{"formula": "W2Co", "sg": "I4/mcm", "xc": "DFT-PBEsol", "N(E) within ~0.2 eV of E_F [states/eV per atom]": 0.855}
{"formula": "Ca₂Cu₃InSn₄ intermetallic", "sg": "P-4m2", "xc": "DFT-r2SCAN", "V/N [Å³ per atom]": 22.5}
{"formula": "Ba₅Ge₂Bi", "sg": "Fmmm", "case": "substitutional Si on the Ge site (Si_Ge), substitution level 1/8", "xc": "DFT-PBEsol", "ΔE_sub [eV]": 0.45}
{"formula": "Y₃CuO₆ (yttrium copper oxide)", "sg": "P-1", "xc": "DFT-HSE06", "a-axis length [Å]": 3.563, "cell parameter along the b axis [Å]": 5.380, "cell length c [Å]": 6.835, "density [g/cm3]": 5.528, "average nearest-neighbor distance [Å]": 2.022, "closest atom–atom distance [Å]": 1.824}
{"formula": "Pd₃Ni intermetallic", "sg": "C2/m", "case": "substitutional Co on the Ni site (Co_Ni), substitution level 1/8", "xc": "DFT-r2SCAN", "N(E) within ~0.4 eV of E_F [states/eV per atom]": 1.006, "spin polarization near the Fermi level [%]": -48.06, "net μ_spin per cell [μ_B]": 17.9, "highest spin magnetic moment among all atomic sites [μ_B]": 2.335}
{"formula": "La₈Ge₅Bi", "sg": "I-4", "case": "neutral Ge-site vacancy (V_Ge) (site 1 of 2), 28-atom supercell", "xc": "DFT (LDA)", "N(E) within ~0.4 eV of E_F [states/eV per atom]": 0.817}
{"formula": "hexagonal perovskite rubidium cobalt trichloride(11-20) surface", "sg": "P6₃/mmc", "case": "10.4-Å-thick slab", "xc": "DFT-HSE06", "remark": "doubtful: the reference from which the result counts may be unsound", "specific surface energy [J/m2]": 0.11}
{"formula": "YRhInGa₄ intermetallic", "sg": "P4/mmm", "case": "substitutional Sn on the Ga site (Sn_Ga), substitution level 1/16", "xc": "DFT-r2SCAN", "ΔE_sub [eV]": 0.53}
{"formula": "Pb₃Sn₂SSe₄(100) surface", "sg": "I4/mmm", "case": "4.2-Å-thick slab", "xc": "DFT-PBEsol", "VBM depth below vacuum [eV]": 4.76}
{"formula": "Ba₂P (barium phosphide)", "sg": "Fd-3m", "case": "(001)-oriented surface, 9.8-Å-thick slab", "xc": "DFT-PBEsol", "specific surface energy [J/m2]": 0.32}
{"formula": "CuC4N2H4Cl2", "sg": "C2/m", "case": "sheet, 2 layers", "xc": "HISS", "hole effective mass m_h* harmonically averaged over directions [mₑ]": 1.057, "highest spin magnetic moment among all atomic sites [μ_B]": 0.723}
{"formula": "TiNbMo₂ intermetallic", "sg": "Fm-3m", "xc": "PET-MAD-S 1.6 (machine-learned potential)", "compression modulus [GPa]": 149}
{"formula": "samarium disulfide", "sg": "P2₁/c", "xc": "DFT-PBEsol", "magnetization M [μ_B/atom]": 1.71}
{"formula": "Mg₂Fe₃P (magnesium iron phosphide)", "sg": "R-3m", "case": "neutral antisite Mg on the Fe sublattice (Mg_Fe), 24-atom supercell", "xc": "DFT-HSE06", "remark": "not the ground state; doubtful: the cells may be in different spin or electronic states, so their differences needn't come from the stated change", "N(E) within ~0.4 eV of E_F [states/eV per atom]": 0.318, "spin polarization near the Fermi level [%]": -18.58, "net μ_spin per cell [μ_B]": 27.18}
{"formula": "Co2Pt3Ni4", "sg": "C2/m", "case": "(001) surface, 11.1 Å film", "xc": "DFT-HSE06", "remark": "doubtful: the run may have ended in a false, metastable or unconverged electronic or spin state", "magnetization M [μ_B/atom]": 1.06}
{"formula": "Ta2Si", "sg": "Pnma", "xc": "r²SCAN+SOC", "N(E) within ~0.4 eV of E_F [states/eV per atom]": 0.315}
{"formula": "GeSiO4", "sg": "Cc", "xc": "DFT (LDA)", "calculated energy band gap [eV]": 4.55}
{"formula": "Si₂Te₂I", "sg": "P-1", "case": "atomically thin sheet, 1L nanosheet", "xc": "mTASK", "calculated E_g^dir [eV]": 2.916}
{"formula": "Cu₃Nb₂O₈ (copper niobium oxide)", "sg": "P-1", "case": "substitutional Au on the Cu site (Au_Cu) (site 1 of 2), substitution level 1/6", "xc": "DFT-r2SCAN", "remark": "not the ground state; doubtful: two programs disagree under PBEsol", "net μ_spin per cell [μ_B]": 4}
{"formula": "TiNi4Au", "sg": "F-43m", "xc": "WC", "N(E) within ~0.4 eV of E_F [states/eV per atom]": 0.787}
{"formula": "Zr₂TiTe₆ (zirconium titanium telluride)", "case": "neutral antisite Ti on the Zr sublattice (Ti_Zr) in a sheet, 27-atom supercell", "xc": "BEEF-vdW", "work function φ [eV]": 5.17}
{"formula": "La₃AuZn₂ intermetallic", "sg": "P4/mmm", "case": "(110)-oriented surface, 5.3-Å-thick slab", "xc": "HISS", "N(E) within ~0.2 eV of E_F [states/eV per atom]": 1.150}
{"formula": "ScCd3InO6", "sg": "R3m", "case": "Pb substituting for In, 1 in 4", "xc": "WC", "remark": "doubtful: it includes the strain energy of another functional's geometry", "ΔE_sub [eV]": 1.54}
{"formula": "Zr₁₃V₂Ni₁₂Al₃ intermetallic", "sg": "P1", "case": "close dopant pair", "xc": "DFT-PBEsol", "N(E) within ~0.4 eV of E_F [states/eV per atom]": 0.876, "spin polarization near the Fermi level [%]": 2.40, "net μ_spin per cell [μ_B]": 1.993, "highest spin magnetic moment among all atomic sites [μ_B]": 1.782, "pair interaction energy (negative = attractive) [eV]": 0.015}